First-principles data

Task: estimate the r2SCAN with spin–orbit coupling result for Y2RhSi3 in #194 (r2SCAN structure).
Answer: ρλ along the a axis at constant λ 34.0 ×10⁻¹⁶ Ω m², ρ₀λ product along c (constant mean free path approximation) 26.1 ×10⁻¹⁶ Ω m² and resistivity × mean free path (constant MFP, based on direction-averaged conductivity) 30.8 ×10⁻¹⁶ Ω m²

Task: estimate the r²SCAN result for an O atom (neighbours Ga at 2.01 Å (which has 5 O), In at 2.18 Å (6 O), In at 2.18 Å (5 O), In at 2.19 Å (6 O); 3.07 Å from the defect) at an O vacancy (charge +2; the missing O was bonded to 3 In and 1 Ga; nearest metals Ga at 1.9 Å, In at 2.3 Å, In at 2.5 Å, In at 2.5 Å and In at 3.4 Å) in amorphous In-Ga-O with In:Ga = 3:1 (remark: such values missed their lab check; a learned potential made the glass; includes a lasting rearrangement of the glass; the sign means little, as η is near 1).
Answer: NQCC C_Q for ¹⁷O -1.80 MHz and quadrupolar asymmetry parameter ηQ 0.93

Task: estimate the RPBE-D3//r2SCAN+rVV10 result for SiMe3(NMe2) adsorbed on bare Ge(100), with buckled dimers (p(2×2)) (coverage 0.78 per nm², intact) (remark: the same calculation in r2SCAN+rVV10 missed its lab check).
Answer: adsorption energy, defined as E(adsorbate/surface) − E(surface) − E(free adsorbate) -1.02 eV

Q: What does r2SCAN+rVV10 give for a Cl atom (in Cl5Ta; bonded to Ta, and to Si of the surface) of reacted TaCl5 (inserted into a surface Si-O bond) on dehydrated a-SiO2 (strained, exposed Si sites, 1.4 free OH nm⁻²) (coverage 0.69 per nm²) (remark: one small patch, and a learned potential made the glass; the surface is metastable, as it has a lower form; other products may be lower)?
A: The r(Cl-Ta) is 2.74 Å, the Cl(adsorbate)-Si(surface) bond distance is 2.08 Å and the vertical position with respect to the top non-H surface atom prior to adsorption is 0.7 Å.

Task: estimate the transition-state theory on optB88-vdW//r2SCAN+rVV10 result for tricarbonyl(trimethylenemethane)ruthenium adsorbed on a full inhibitor layer of pyridine (bound by pyridine → C5H4N* + ½ H2; 4.6 per nm²) on clean Mo(110) (1.54 nm² cell) (remark: not checked against measurements; with estimated vibrations).
Answer: log10 of the rate coefficient for molecular desorption in s⁻¹ at 150 °C 11.5 and log10 of the rate coefficient for molecular desorption in s⁻¹ at 250 °C 12.7

Task: estimate the optB88-vdW//rev-vdW-DF2 result for the elementary step TaHBr4* + * → TaBr4* + H* on Al3Ta(110) with Al termination (remark: this method puts whole depositions too far uphill).
Answer: ΔrE for separately adsorbed species 0.03 eV

Q: What does r²SCAN give for an O atom (bonded to 2 In and 1 Ga; 2.97 Å from the defect) at an O vacancy holding two H (charge +2; as one H on metal and a hydroxyl; the missing O was bonded to 1 In and 3 Zn; nearest metals In at 2.0 Å, Zn at 2.1 Å, Zn at 2.3 Å, Zn at 2.8 Å and Zn at 3.1 Å) in amorphous multicomponent oxide with In, Ga and Zn cations in a mole ratio of 3:1:1 (remark: such values missed their lab check; a learned potential made the glass)?
A: The NQCC C_Q for ¹⁷O is 3.17 MHz and the quadrupolar asymmetry parameter ηQ is 0.51.

Task: estimate the PBEsol ΔSCF on r2SCAN+rVV10 geometries result for an O atom (in ClMoO2; bonded to Mo) of the adsorbed product of the step O-H* + MoO2Cl2 → O-MoO2Cl* + HCl on monoclinic HfO2(001) hydroxylated to 7.6 bridged OH groups/nm² (coverage 0.95 per nm²) (remark: not checked against measurements; the product may have lower forms).
Answer: O 1s core-level shift (CLS) from the line of O bound to Mo in gas-phase MoO2Cl2 -2.70 eV